Simulation summary

Task: estimate the LAK result for Rh₃Ca₄H₁₂ [Im3̄m, No. 229] (crystal structure from r2SCAN).
Answer: areal ballistic conductance for transport normal to the (001) plane 0.321 ×10¹⁵ S/m², areal ballistic conductance for transport normal to the (110) plane 0.395 ×10¹⁵ S/m² and areal ballistic conductance for transport normal to the (111) plane 0.439 ×10¹⁵ S/m²